Calculated properties

r²SCAN predicts that a Zn atom (bonded to 4 O and 1 H; to 4 O without the defect; 1.94 Å from the defect) at interstitial H (charge -1; as H on metal; nearest metals In at 1.8 Å, Zn at 1.9 Å, Zn at 2.1 Å, Zn at 2.3 Å and In at 3.2 Å) in InGaZnO₄ (amorphous, quench rate = 3 K/ps) (remark: not checked against measurements; a learned potential made the glass; usually not the lowest form at this charge; includes a lasting rearrangement of the glass; without the cell's charged background, about 0.2 eV higher per unit of positive charge; with the core hole its sign may differ) has an initial-state Zn 1s binding-energy shift (relative to its element's mean in the defect-free film) of 0.36 eV and an initial-state Zn 1s binding-energy shift (relative to the same atom without the defect) of 0.39 eV.